Computed values

substitutional Ru_Sc at the coincidence boundary between Al3Sc (111) and two graphene sheets, substituting on the most open Sc site, one solute atom per 0.87 nm², matched at 3:16 surface cells, rotated by 30°, graphene strained by 1.8% and 1.8% by r²SCAN+rVV10 (remark: not checked against measurements; an idealized interface, with no sites tried inside the graphene) -> bulk-to-segregation-site energy difference for the solute, substitutional in bulk Al3Sc as reference (negative = exothermic segregation) -1.18 eV
Al_Sc at the CSL interface between Al3Sc(111) and wurtzite AlN(000-1) with N termination of the AlN, substituting on the most compressed Sc site, one antisite atom per 1.16 nm², matched at 4:13 surface cells, rotated by 13.9°, AlN strained by 3.2% and 3.2% by r2SCAN (remark: not checked against measurements; an idealized interface, with no sites tried inside the AlN) -> bulk-to-segregation-site energy difference for the solute, substitutional in bulk Al3Sc as reference (negative = exothermic segregation) -0.16 eV
Mo substituting for Al at the Σ3 (112)[1-10] symmetric tilt grain boundary in L1_2 Al3Sc, substituting on the most open Al site, one solute atom per 1.64 nm² by r2SCAN (remark: not checked against measurements) -> bulk-to-segregation-site energy difference for the solute, substitutional in bulk Al3Sc as reference (negative = exothermic segregation) 0.41 eV
Ti substituting for Sc at the coincidence interface of Al3Sc(111) with Ti(0001), substituting for Sc 3.6 Å from the interface plane, one solute atom per 0.87 nm², matched at 1:4 surface cells, rotated by 0°, Ti strained by -1.6% and -1.6% by r2SCAN (remark: not checked against measurements; an idealized interface, with no sites tried inside the Ti) -> bulk-to-segregation-site energy difference for the solute, substitutional in bulk Al3Sc as reference (negative = exothermic segregation) -0.05 eV